Calculated properties

ordered Ge$_{0.25}$Si$_{0.75}$O$_2$ (#71) was studied in PBE, where its E$_f$ equals -2.3 eV atom⁻¹.

ordered AlAs$_{0.5}$Sb$_{0.5}$ (#160) was studied in PBEsol, where its unit cell dimension a equals 4.188 Å and its unit cell dimension c equals 20.58 Å.

Within TASK, Mg$_2$HfSiAs$_4$ (#82) is found to have a hole effective mass (harmonic mean over directions) of 1.355 m_0.

A two-dimensional crystal of SbVSe$_4$ (#10) (layer count 2) was studied in PBE+D3(BJ) (remark: doubtful: the cells may differ in a second way, such as a distortion that only some of them made, so their differences needn't come from the stated change), where its density of states within about 0.2 eV of the Fermi energy equals 0.469 states/eV per atom, its spin polarization ratio near the Fermi energy equals 36.64 % and its highest spin magnetic moment among all atomic sites equals 0.521 Bohr magnetons.

Within PBE, Cs2K2Ag2SbBi (Pm) is found to have a mixing energy relative to K$_4$Ag$_2$SbBi and Cs$_4$Ag$_2$SbBi in the Amm2 structure of 18.69 meV per atom.

Within PBEsol, the (010) facet of InSn (#12) (8.5 Å thin film) is found to have a surface energy σ of 0.5 J/m².

Within PBE, the (11$\bar{2}$0) facet of Be$_2$BiI (#156) (10.3 Å thin film) (remark: doubtful: the cells may differ in a second way, such as a distortion that only some of them made, so their differences needn't come from the stated change) is found to have a calculated minimum vertical band gap of 1.453 eV.

Within HSE06@PBE, ordered In$_{0.5}$GaAl$_{0.5}$O$_3$ (#146) is found to have a calculated largest gap near E$_F$ of 3.979 eV and a calculated HOMO-LUMO energy gap ΔE$_{HL}$ of 3.979 eV.

Measurements on GeSe2 (P21/c) find a band gap of 2.5 eV (crystalline). GeSe2 (Fdd2) was studied in PBE0@PBE, where its calculated minimum vertical band gap equals 3.034 eV.

Within PBE, a neutral O vacancy (site 2 of 2) in ordered Hf$_{0.25}$Zr$_{0.25}$Ti$_{0.5}$O$_2$ (#119) (supercell size: 36 atoms, reference: pure elements) is found to have an E$_f$ of 5.7 eV.

Within MACE-MPA-0 (machine-learned potential), HfZrSiGeO8 (I-4m2) is found to have a bulk elastic modulus of 201 GPa.

Within HSE06@PBE, the (010) surface of GaAl2P2As (Imm2) (5.9 Å film) is found to have a calculated band-gap energy of 1.1 eV.

Within PBE, the (11$\bar{2}$0) facet of RbLuOS (#160) (3.7 Å thin film) is found to have an IP of 4.8 eV.

Within MACE-MPA-0 (machine-learned potential), a neutral Sn vacancy (site 2 of 2) in tin monocarbide (#186) ((0001) biaxial strain ε = +0.8%, 32-atom cell, Sn-rich limit) is found to have an E$_f$ of 4.3 eV.

Nb-site W in ZrNbC$_2$ (#166) (substituted fraction x = 1/7) was studied in PBEsol, where its substitution energy E$_{sub}$ equals 1.3 eV.

The (110) surface of PtNiAl2 (Pmmm) (6.4 Å film) was studied in r2SCAN, where its E$_{vac}$ − E$_F$ equals 4.8 eV.

The (11-20) surface of Al2NP (R3m) (6.9 Å film) was studied in PBE+D3, where its IP equals 5.3 eV.

The (11$\bar{2}$0) facet of AuCuSn$_2$ (#187) (8.5 Å thin film) was studied in PET-OMat-S (machine-learned potential), where its surface energy σ equals 0.7 J/m².

Within PW91, ScAlBr$_5$Cl (#1) is found to have a hole effective mass (harmonic mean over directions) of 0.759 m_0.

Within EAM (force field), Co$_2$PtPdNi$_8$ (#6) is found to have a bulk elastic modulus of 185 GPa.

Within PBE, the (11$\bar{2}$0) facet of ordered In$_{0.25}$Al$_{0.75}$N (#156) (6.4 Å thin film) is found to have an IP of 5.5 eV.

Experimentally, ZrO2 (monoclinic, P21/c) has a mean surface energy of 1.9 J/m² (surface enthalpy, derived from calorimetric data). The (110) facet of anatase-type zirconium oxide (7.0 Å thin film) was studied in PBE (remark: doubtful: it includes the strain energy of another functional's geometry), where its surface energy σ equals 1.6 J/m².

Within PBE, the (10$\bar{1}$0) facet of tungsten mononitride (#186) (7.6 Å thin film) is found to have a mean nearest-neighbor separation of 1.986 Å, a slab thickness between the outermost nuclei of 5.986 Å and a minimum interatomic distance of 1.930 Å.

W2TeSSe2 (Pm) was studied in rev-vdW-DF2, where its mixing energy relative to WSSe and WTeSe in the Pm structure equals 12.46 meV per atom.